Calculated properties

| crystal | case | functional | remark | result |
|---|---|---|---|---|
| amorphous Ga-Zn-O with Ga:Zn = 2:1 | O atom (bonded to 2 Ga and 1 Zn; 2.74 Å from the defect) at an O vacancy (charge 0; the missing O was bonded to 3 Ga; nearest metals Ga at 1.4 Å, Ga at 1.6 Å, Ga at 2.0 Å, Zn at 3.4 Å and Ga at 3.5 Å) | r²SCAN | such values missed their lab check; a learned potential made the glass | ¹⁷O quadrupole coupling constant (C_Q) 4.88 MHz; EFG asymmetry parameter η 0.64 |
| amorphous In-Ga-Zn oxide (In:Ga:Zn = 1:1:2) | O atom (bonded to 2 In and 2 Zn; 3.23 Å from the defect) at an O vacancy (charge +2; the missing O was bonded to 2 In, 1 Ga and 1 Zn; nearest metals In at 2.3 Å, Zn at 2.5 Å, Ga at 2.8 Å, In at 2.8 Å and Ga at 3.0 Å) | HSE06 on r2SCAN geometries | such values missed their lab check; a learned potential made the glass | ¹⁷O quadrupole coupling constant (C_Q) 1.74 MHz |
| amorphous In2O3 | O atom (bonded to 3 In; 3.79 Å from the defect) at an O vacancy (charge 0; the missing O was bonded to 4 In; nearest metals In at 1.7 Å, In at 2.2 Å, In at 2.3 Å, In at 2.6 Å and In at 3.8 Å) | HSE06 on r2SCAN geometries | such values missed their lab check; a learned potential made the glass; it may ionize in a larger cell; includes a lasting rearrangement of the glass | ¹⁷O quadrupole coupling constant (C_Q) 4.92 MHz |
| amorphous Ga-Zn-O with Ga:Zn = 1:5 | O atom (bonded to 1 Ga and 3 Zn at 1.97 to 2.00 Å), non-defective cell, melt-quench realization 6 | LAK on r2SCAN geometries | such values missed their lab check; a learned potential made the glass; the sign means little, as η is near 1 | ¹⁷O quadrupole coupling constant (C_Q) 2.76 MHz |
| amorphous In-Zn oxide (In:Zn = 1:5) | O atom (bonded to 1 In and 4 Zn; 3.49 Å from the defect) at interstitial H (charge +1; as a hydroxyl; nearest metals Zn at 2.2 Å, Zn at 2.3 Å, Zn at 2.5 Å, Zn at 2.8 Å and Zn at 2.9 Å) | r²SCAN | such values missed their lab check; a learned potential made the glass; the sign means little, as η is near 1 | ¹⁷O quadrupole coupling constant (C_Q) -2.90 MHz; EFG asymmetry parameter η 0.98 |
| low-density a-InGaZnO₄ (ρ = 5.24 g/cm³) | O atom (bonded to 1 Ga and 2 Zn; 2.75 Å from the defect) at an O vacancy with one H 2.4 Å away (charge -1; as H on metal; the missing O was bonded to 1 Ga and 2 Zn; the metals nearest to the vacant site are Zn at 1.5 Å, Ga at 1.6 Å, Zn at 1.6 Å, Zn at 3.5 Å and Ga at 3.6 Å) | r²SCAN | such values missed their lab check; a learned potential made the glass; metals trap two of the electrons, and in HSE06 such forms are almost never as stable as charge +1 | ¹⁷O quadrupole coupling constant (C_Q) 5.08 MHz; EFG asymmetry parameter η 0.87 |
| a-InGaZnO (In:Ga:Zn = 5:1:3) | O atom (neighbours Ga at 1.89 Å (which has 4 O), Zn at 2.02 Å (4 O), In at 2.24 Å (6 O), In at 2.35 Å (5 O); 3.54 Å from the defect) at an O vacancy with one H 3.7 Å away (charge +1; as H on metal; the missing O was bonded to 3 In and 1 Zn; the metals nearest to the vacant site are Zn at 1.6 Å, In at 2.1 Å, In at 2.6 Å, Zn at 3.0 Å and In at 3.0 Å) | LAK on r2SCAN geometries | such values missed their lab check; a learned potential made the glass; the sign means little, as η is near 1 | ¹⁷O quadrupole coupling constant (C_Q) 1.24 MHz; EFG asymmetry parameter η 0.61 |
| Ga₂O₃ with an amorphous structure | O atom (bonded to 3 Ga; 2.77 Å from the defect) at an O vacancy (charge 0; the missing O was bonded to 3 Ga; nearest metals Ga at 1.5 Å, Ga at 1.6 Å, Ga at 2.1 Å, Ga at 3.2 Å and Ga at 3.4 Å) | r²SCAN | such values missed their lab check; a learned potential made the glass | ¹⁷O quadrupole coupling constant (C_Q) 4.78 MHz; EFG asymmetry parameter η 0.41 |
| amorphous In-Ga-Zn oxide (In:Ga:Zn = 2:1:1) | O atom (bonded to 2 In and 2 Zn; 3.05 Å from the defect) at an O vacancy (charge 0; the missing O was bonded to 3 In and 1 Zn; nearest metals In at 1.8 Å, Zn at 2.1 Å, In at 2.3 Å, In at 2.3 Å and Ga at 3.3 Å) | r²SCAN | such values missed their lab check; a learned potential made the glass; the sign means little, as η is near 1 | ¹⁷O quadrupole coupling constant (C_Q) -2.19 MHz; EFG asymmetry parameter η 0.98 |
| a-InGaZnO (In:Ga:Zn = 3:1:1) | O atom (bonded to 3 In and 1 Zn; 3.79 Å from the defect) at an O vacancy (charge 0; the missing O was bonded to 3 In and 1 Zn; nearest metals In at 1.8 Å, In at 2.1 Å, Zn at 2.4 Å, In at 2.4 Å and Ga at 2.9 Å) | r²SCAN | such values missed their lab check; a learned potential made the glass | ¹⁷O quadrupole coupling constant (C_Q) 1.61 MHz; EFG asymmetry parameter η 0.50 |
| amorphous In-Ga-Zn oxide (In:Ga:Zn = 1:2:1) | O atom (bonded to 1 In and 2 Ga; 3.15 Å from the defect) at an O vacancy holding one H (charge +1; as H on metal; the missing O was bonded to 1 In, 1 Ga and 1 Zn; nearest metals Zn at 2.0 Å, Ga at 2.0 Å, In at 2.9 Å, Ga at 3.1 Å and Ga at 3.2 Å) | HSE06 on r2SCAN geometries | such values missed their lab check; a learned potential made the glass | ¹⁷O quadrupole coupling constant (C_Q) 6.67 MHz |
| amorphous Ga-Zn-O with Ga:Zn = 5:1 | O atom (bonded to 3 Ga at 1.85 to 1.88 Å), non-defective cell, melt-quench realization 6 | LAK on r2SCAN geometries | such values missed their lab check; a learned potential made the glass | ¹⁷O quadrupole coupling constant (C_Q) 5.53 MHz |
| amorphous In-Ga-O with In:Ga = 3:1 | O atom (bonded to 3 In and 1 Ga at 1.89 to 2.33 Å), non-defective cell, melt-quench realization 7 | LAK on r2SCAN geometries | such values missed their lab check; a learned potential made the glass | ¹⁷O quadrupole coupling constant (C_Q) -3.12 MHz |
| a-InGaZnO (In:Ga:Zn = 1:4:1) | O atom (bonded to 1 In, 1 Ga and 1 Zn; 3.96 Å from the defect) at interstitial H (charge +1; as a hydroxyl; nearest metals Ga at 2.4 Å, Zn at 2.5 Å, In at 2.6 Å, In at 2.8 Å and Zn at 3.4 Å) | r²SCAN | such values missed their lab check; a learned potential made the glass | ¹⁷O quadrupole coupling constant (C_Q) 5.56 MHz; EFG asymmetry parameter η 0.31 |
| a-InGaZnO (In:Ga:Zn = 5:1:6) | O atom (bonded to 3 In and 1 Zn; 3.71 Å from the defect) at interstitial H (charge -1; as a hydroxyl; nearest metals Zn at 2.4 Å, In at 2.4 Å, Zn at 2.4 Å, In at 2.5 Å and Zn at 2.9 Å) | HSE06 on r2SCAN geometries | such values missed their lab check; a learned potential made the glass; the structure isn't a minimum in HSE06; it may ionize in a larger cell; metals trap two of the electrons, and in HSE06 such forms are almost never as stable as charge +1; the sign means little, as η is near 1 | ¹⁷O quadrupole coupling constant (C_Q) 2.22 MHz |
| amorphous In-Ga-Zn oxide (In:Ga:Zn = 3:2:1) | O atom (bonded to 2 In and 1 Ga at 1.85 to 2.25 Å), defect-free, quenched sample 8 | LAK on r2SCAN geometries | such values missed their lab check; a learned potential made the glass | ¹⁷O quadrupole coupling constant (C_Q) 4.79 MHz |
| amorphous In-Zn oxide (In:Zn = 1:2) | O atom (bonded to 3 In; 3.57 Å from the defect) at an O vacancy (charge +2; the missing O was bonded to 3 In and 1 Zn; nearest metals In at 2.2 Å, Zn at 2.2 Å, In at 2.5 Å, In at 2.5 Å and Zn at 3.2 Å) | LAK on r2SCAN geometries | such values missed their lab check; a learned potential made the glass; includes a lasting rearrangement of the glass | ¹⁷O quadrupole coupling constant (C_Q) 4.56 MHz |
| amorphous In-Ga-O with In:Ga = 1:2 | O atom (bonded to 1 In and 2 Ga at 1.82 to 2.05 Å), non-defective cell, melt-quench realization 8 | r2SCAN with semicore states | such values missed their lab check; a learned potential made the glass | ¹⁷O quadrupole coupling constant (C_Q) 4.84 MHz |
| a-InGaZnO (In:Ga:Zn = 1:3:6) | O atom (bonded to 1 Ga and 3 Zn; 3.04 Å from the defect) at an O vacancy holding two H (charge +2; as one H on metal and a hydroxyl; the missing O was bonded to 4 Zn; nearest metals Zn at 1.8 Å, Zn at 2.1 Å, Zn at 2.7 Å, Zn at 2.9 Å and Ga at 3.5 Å) | LAK on r2SCAN geometries | such values missed their lab check; a learned potential made the glass | ¹⁷O quadrupole coupling constant (C_Q) 3.90 MHz |
| amorphous In-Zn-O with In:Zn = 5:1 | O atom (bonded to 1 In and 3 Zn; 3.67 Å from the defect) at interstitial H (charge -1; as H on metal; nearest metals In at 1.9 Å, In at 2.0 Å, In at 2.9 Å, Zn at 3.1 Å and Zn at 3.4 Å) | LAK on r2SCAN geometries | such values missed their lab check; a learned potential made the glass; usually not the lowest form at this charge | ¹⁷O quadrupole coupling constant (C_Q) 1.76 MHz |
| amorphous In-Ga-O with In:Ga = 2:1 | O atom (bonded to 1 In and 2 Ga; 3.02 Å from the defect) at an O vacancy holding one H (charge +1; as H on metal; the missing O was bonded to 2 In and 2 Ga; nearest metals Ga at 2.0 Å, In at 2.0 Å, In at 2.2 Å, Ga at 2.5 Å and Ga at 3.7 Å) | LAK on r2SCAN geometries | such values missed their lab check; a learned potential made the glass | ¹⁷O quadrupole coupling constant (C_Q) 3.44 MHz |
| amorphous Ga-Zn oxide (Ga:Zn = 1:1) | O atom (bonded to 3 Ga and 1 Zn at 1.85 to 2.25 Å), defect-free, quenched sample 4 | r2SCAN with semicore states | such values missed their lab check; a learned potential made the glass | ¹⁷O quadrupole coupling constant (C_Q) 3.73 MHz |
| a-InGaZnO (In:Ga:Zn = 1:3:2) | O atom (bonded to 2 Ga and 1 Zn; to 2 Ga and 2 Zn without the defect; 3.93 Å from the defect) at interstitial H (charge -1; as H on metal; nearest metals Ga at 1.6 Å, Zn at 1.8 Å, Ga at 3.1 Å, In at 3.2 Å and Ga at 3.3 Å) | HSE06 on r2SCAN geometries | such values missed their lab check; a learned potential made the glass; usually not the lowest form at this charge | ¹⁷O quadrupole coupling constant (C_Q) 4.73 MHz |
| amorphous In-Zn-O with In:Zn = 1:1 | O atom (bonded to 2 In and 1 Zn; 3.46 Å from the defect) at an O vacancy (charge +2; the missing O was bonded to 1 In and 3 Zn; nearest metals In at 1.9 Å, Zn at 2.2 Å, Zn at 2.6 Å, Zn at 3.0 Å and Zn at 3.3 Å) | HSE06 on r2SCAN geometries | such values missed their lab check; a learned potential made the glass; includes a lasting rearrangement of the glass | ¹⁷O quadrupole coupling constant (C_Q) 5.13 MHz |